First-principles data

Compound; Case; Method; Remark; Log10 of the equilibrium fractional coverage by the intact molecule, ignoring reactions (250 °C)
α-cristobalite SiO2(101) with 4.9 OCH3 per nm²; Mo(CO)6 adsorbed, 1.63 nm² cell, gas at 10 Pa; transition-state theory on rev-vdW-DF2//r²SCAN+rVV10; "not checked against measurements; a lower, reacted state exists"; -10.2
clean (100) surface of TiN; "Mo(CO)6 adsorbed on a full inhibitor layer of acetylacetone (enol) (bound by Hacac → C5H7O2* + ½ H2; 3.4 per nm²), 1.78 nm² slab cell, gas phase at 10 Pa"; transition-state theory on optB88-vdW//r²SCAN+rVV10; "not checked against measurements; its electronic state is in doubt; with estimated vibrations"; -8.5
clean Cu(111); "(1-ethyl-1,4-cyclohexadiene)(ethylbenzene)ruthenium adsorbed on a full inhibitor layer of acetic acid (bound by AcOH → C2H3O2* + ½ H2; 6.7 per nm²), 1.48 nm² slab cell, gas phase at 10 Pa"; transition-state theory on r²SCAN+rVV10; "not checked against measurements; with estimated vibrations"; -10.2
amorphous MoO3 with 4.1 OH per nm² (a model of molybdenum's native oxide), carrying the product of Mo(cht)(CO)3 → Mo(cht)(CO)2* + CO; H2 adsorbed, 1.46 nm² slab cell, gas phase at 10 Pa; transition-state theory on optB88-vdW//r²SCAN+rVV10; "not checked against measurements; one patch of a glass that a learned potential made; the precursor's own reaction is doubtful; the reference surface relaxed to a lower form"; -5.5
Cl-terminated Si(100)-(2×1), one Cl per surface dimer atom; MoOCl4 adsorbed, 1.18 nm² slab cell, gas phase at 10 Pa; transition-state theory on optB88-vdW//r²SCAN+rVV10; not checked against measurements; -7.9
clean Ru(10-10); "tetrakis(dimethylamido)hafnium adsorbed on a full inhibitor layer of aniline (bound by aniline → C6H6N* + ½ H2; 3.3 per nm²), 0.92 nm² slab cell, gas phase at 10 Pa"; transition-state theory on r²SCAN+rVV10; "not checked against measurements; crowded by its periodic images; r2SCAN+rVV10's magnetism here may be an artefact; with estimated vibrations"; -6.3
bare Mo(110); "AlCl3 adsorbed on a full inhibitor layer of aniline (bound by aniline → C6H6N* + ½ H2; 2.6 per nm²), less one molecule per cell,, 1.54 nm² cell, gas at 10 Pa"; transition-state theory on rev-vdW-DF2//r²SCAN+rVV10; "not checked against measurements; with estimated vibrations"; 0.0
amorphous HfO2 with 6.7×10¹⁴ OH/cm²; "tetraisopropoxohafnium adsorbed on a full inhibitor layer of aniline (bound by aniline + OH* → C6H6N* + H2O; 4.2 per nm²), less one molecule per cell,, 1.19 nm² slab cell, gas phase at 10 Pa"; transition-state theory on ωB97M-V//r²SCAN+rVV10; "not checked against measurements; crowded by its periodic images; one patch of a glass that a learned potential made; with estimated vibrations"; -4.7
(110)-oriented W with a (2×1) superstructure of O in threefold hollows (one O per two surface W atoms); RuO4 adsorbed, 1.13 nm² slab cell, gas phase at 10 Pa; transition-state theory on r²SCAN+rVV10; "not checked against measurements; a bond of the adsorbed molecule is much longer than in the gas; includes a rearrangement of the surface"; 0.0
amorphous Al2O3 with 7.2×10¹⁴ OH/cm²; "H2 adsorbed on a full inhibitor layer of trimethoxy(phenyl)silane (bound by SiPh(OMe)3 + H* → SiC8H11O2* + CH4O; 1.8 per nm²), 1.11 nm² slab cell, gas phase at 10 Pa"; transition-state theory on rev-vdW-DF2//r²SCAN+rVV10; "r2SCAN+rVV10 missed its lab check on layers' densities and losses; one patch of a glass that a learned potential made; the slab has a lower form"; -8.6
β-Si3N4(0001) with 6.0 OH and 6.0 NH per nm², carrying the product of O-H* + Mo(MeCp)(CO)2(NO) → O-Mo(CO)2(NO)* + MeCpH; H2 adsorbed, 1.50 nm² slab cell, gas phase at 10 Pa; transition-state theory on rev-vdW-DF2//r²SCAN+rVV10; "not checked against measurements; the precursor's own reaction is doubtful; the slab has a lower form"; -9.4